DFT results

* KNaPu2Br8 (P2/m): r2SCAN+rVV10 density-of-states mass of conduction electrons 21 mₑ, conduction band effective density of states Nc at room temperature 2.4e+21 per cm³, energy distance to the next-lowest conduction band with the same spin orientation 0.00 eV, mh* (DOS) 30 mₑ, hole effective density of states (Nv) at room temperature 4.2e+21 per cm³, ΔE to next VB (same spin) 0.00 eV
* TiNb12In3 (Pmmm): r2SCAN meta-GGA ε′(633 nm) -3.9, imaginary part of the relative permittivity at 633 nm 25
* tetragonal Au2LaPd5 (I4/mmm, tetragonal): r2SCAN meta-GGA unscreened plasma frequency 3.69 eV, r.m.s. Fermi speed 5.88 ×10⁵ m/s, ρ0λ product 23.1 ×10⁻¹⁶ Ω m², lowest free-carrier plasma energy 3.57 eV, Drude plasma energy (maximum over directions) 3.92 eV, figure of merit ρλ along the optimal transport axis 21.0 ×10⁻¹⁶ Ω m²
* orthorhombic YZn4Zr (Pmmm, orthorhombic): r2SCAN meta-GGA ΔEf -0.37 eV/atom
* triclinic C15H8Br2N2 (P-1, triclinic): r2SCAN+rVV10 2p orbital population per C atom (occupied states) 2.7, carbon 2p band centre (filled states only, valence band top at zero) -4.99 eV, 1s orbital population per H atom (occupied states) 0.7, hydrogen 1s band centre (filled states only, valence band top at zero) -5.97 eV, 2p orbital population per N atom (occupied states) 3.4, nitrogen 2p band centre (filled states only, valence band top at zero) -3.57 eV
* TiCu4ZnIn2 (P4/mmm): r2SCAN meta-GGA mean Bader atomic volume of titanium 11.2 Å3, mean Bader atomic volume of copper 14.6 Å3, mean Bader atomic volume of zinc 13.4 Å3, mean Bader atomic volume of indium 17.9 Å3
* tetragonal GeMgNa2S4 (I-4, tetragonal): r2SCAN meta-GGA volume 23.8 Å³/atom
* TiNb2V (P4/mmm): r2SCAN meta-GGA C11 176 GPa, C12 110 GPa, C13 114 GPa, C33 187 GPa, C44 18.5 GPa, C66 7.5 GPa
* trigonal Ca2F9NaRb3 (P-3m1, trigonal): r2SCAN meta-GGA calculated total gap width in the non-metallic spin channel 7.80 eV
* monoclinic Nb2Se4Si (P21/c, monoclinic): r2SCAN+rVV10 shifted to the HSE06 gap static refractive index n(0) 3.80, electronic dielectric constant 14.5, refractive index n (λ = 589 nm) 4.04, birefringence in the long-wavelength limit 1.241, Δn(589 nm) 1.340, energy at which direct absorption first reaches 1 per micrometre 0.60 eV
* NaCrP2O7 (P21/c): r2SCAN+U shifted to the HSE06 gap static refractive index n(0) 1.67, electronic dielectric constant 2.80, refractive index n (λ = 589 nm) 1.69, birefringence in the long-wavelength limit 0.037, Δn(589 nm) 0.040, Abbe value 55
* KCu3O(SO4)2Cl (Pnma): r2SCAN shifted to the HSE06 gap a-axis refractive index at 589 nm 1.81, refractive index along the b axis at 589 nm 1.74, index of refraction along c at a wavelength of 589 nm 1.81; vs measured: KCu3O(SO4)2Cl (kamchatkite, Pna21): refractive index = 1.718 (at 589 nm, middle principal value), refractive index = 1.759 (at 589 nm, greatest principal value)
* monoclinic F8PuRbSn2 (P2/m, monoclinic): r2SCAN+rVV10 hole effective density of states (Nv) at room temperature 2.6e+21 per cm³, ΔE to next VB (same spin) 0.00 eV, ΔE to VB top of opposite spin 1.79 eV
* tetragonal H6K2LiN3 (P42/m, tetragonal): r2SCAN meta-GGA B/G ratio 1.77, speed of longitudinal sound waves 4.60 km/s, transverse wave speed cT 2.61 km/s, Debye sound velocity vD 2.90 km/s, TD 384 K, lower limit of lattice thermal conductivity 1.1 W/mK
* C10H10BCl3CuF4N2S2 (P-1): r2SCAN+rVV10 hull distance 172 meV/atom, cohesive energy 4.70 eV/atom, density ρ 2.00 g/cm3
* monoclinic IrP4 (P21/c, monoclinic): r2SCAN meta-GGA 5d orbital population per Ir atom (occupied states) 7.9, DOS-weighted average of E − EF over occupied Ir 5d states -4.26 eV, 3p orbital population per P atom (occupied states) 3.4, DOS-weighted average of E − EF over occupied P 3p states -5.72 eV
* orthorhombic Ca7IrN6 (Ibam, orthorhombic): r2SCAN meta-GGA density-of-states mass of conduction electrons 8.3 mₑ, conduction band effective density of states Nc at room temperature 6e+20 per cm³, energy distance to the next-lowest conduction band with the same spin orientation 0.00 eV, hole mass 3.4 mₑ, mh* (DOS) 6.3 mₑ, hole effective density of states (Nv) at room temperature 4e+20 per cm³
* HfGeS4 (Cmc21): r2SCAN+rVV10 5d orbital population per Hf atom (occupied states) 2.8, 4s orbital population per Ge atom (occupied states) 1.5, germanium 4s band centre (filled states only, valence band top at zero) -8.23 eV, 4p orbital population per Ge atom (occupied states) 2.2, 3p orbital population per S atom (occupied states) 4.4, sulfur 3p band centre (filled states only, valence band top at zero) -3.60 eV
* rhombohedral LaSe2Y (R-3m, rhombohedral): r2SCAN+rVV10 5d orbital population per La atom (occupied states) 2.2, 4f orbital population per La atom (occupied states) 0.2, DOS-weighted average of E − EF over occupied La 4f states -2.20 eV, 4d orbital population per Y atom (occupied states) 2.1, 4p orbital population per Se atom (occupied states) 4.5, DOS-weighted average of E − EF over occupied Se 4p states -4.85 eV
* In3GaBi (P21/m): r2SCAN+rVV10 (remark: metallic, and in good metals electrons carry most of the heat) B/G ratio 5.44, speed of longitudinal sound waves 2.49 km/s, transverse wave speed cT 0.96 km/s, Debye sound velocity vD 1.08 km/s, TD 108 K, lower limit of lattice thermal conductivity 0.28 W/mK
* orthorhombic Ge5Ir3Y2 (Ibam, orthorhombic): r2SCAN meta-GGA unscreened plasma frequency 2.45 eV, r.m.s. Fermi speed 3.43 ×10⁵ m/s, ρ0λ product 31.5 ×10⁻¹⁶ Ω m², lowest free-carrier plasma energy 2.38 eV, Drude plasma energy (maximum over directions) 2.49 eV, figure of merit ρλ along the optimal transport axis 30.4 ×10⁻¹⁶ Ω m²
* monoclinic C7Y4 (P21/c, monoclinic): r2SCAN meta-GGA density-of-states mass of conduction electrons 1.9 mₑ, conduction band effective density of states Nc at room temperature 6.4e+19 per cm³, energy offset of the second conduction band from the first 0.00 eV, hole mass 0.75 mₑ, mh* (DOS) 0.76 mₑ, hole effective density of states (Nv) at room temperature 1.6e+19 per cm³
* rhombohedral As3SSc8Se4 (R-3m, rhombohedral): r2SCAN meta-GGA ρλ along the worst axis 23.9 ×10⁻¹⁶ Ω m²
* MnV3(PO4)6 (P1): r2SCAN+U magnetization M 0.12 μB/atom
* orthorhombic C4H7AgN2O3 (C2221, orthorhombic): r2SCAN+rVV10 2p orbital population per N atom (occupied states) 4.0, nitrogen 2p band centre (filled states only, valence band top at zero) -5.72 eV, 1s orbital population per H atom (occupied states) 0.5, hydrogen 1s band centre (filled states only, valence band top at zero) -6.52 eV
* trigonal La2Pd6Zn (P-3m1, trigonal): r2SCAN meta-GGA spectral reflectance R(λ) at 450 nm 51 %, spectral reflectance R(λ) at 550 nm 50 %, spectral reflectance R(λ) at 633 nm 50 %, spectral reflectance R(λ) at 650 nm 50 %
* cubic Br6Cs2InV (Fm-3m, cubic): r2SCAN+U+rVV10 electron band mass 39.00 mₑ
* rhombohedral Ga2I6InNp (R3, rhombohedral): r2SCAN+U first-neighbor distance r(Np–I) 3.12 Å, first-neighbor distance r(Ga–I) 3.24 Å, first-neighbor distance r(In–I) 3.45 Å
* orthorhombic CsCuLa2Se4 (Cmcm, orthorhombic): r2SCAN+rVV10 mean Bader atomic volume of cesium 35.9 Å3, mean Bader atomic volume of lanthanum 22.2 Å3, mean Bader atomic volume of copper 15.5 Å3, mean Bader atomic volume of selenium 35.9 Å3
* orthorhombic AlRuZr (Pnma, orthorhombic): r2SCAN meta-GGA ΔEf -0.67 eV/atom
* tetragonal AgAs2O2Y2Zn (P-4m2, tetragonal): r2SCAN meta-GGA 4s orbital population per As atom (occupied states) 1.7, DOS-weighted average of E − EF over occupied As 4s states -10.70 eV, 4p orbital population per As atom (occupied states) 4.2, DOS-weighted average of E − EF over occupied As 4p states -2.45 eV, 2p orbital population per O atom (occupied states) 4.9, DOS-weighted average of E − EF over occupied O 2p states -4.11 eV
* Pd2Al3 (I4/mmm): r2SCAN meta-GGA (remark: metallic, and in good metals electrons carry most of the heat) B/G ratio 3.24, speed of longitudinal sound waves 5.63 km/s, transverse wave speed cT 2.63 km/s, Debye sound velocity vD 2.96 km/s, TD 362 K, lower limit of lattice thermal conductivity 1.0 W/mK